Calculated properties

La3Pd2Pt2Ga4 (space group Immm)
functional: mBEEF
remark: doubtful: it includes the strain energy of another functional's geometry
excess enthalpy over a mechanical mixture of Immm La3Pd4Ga4 and Immm La3Pt4Ga4: -26.61 meV atom⁻¹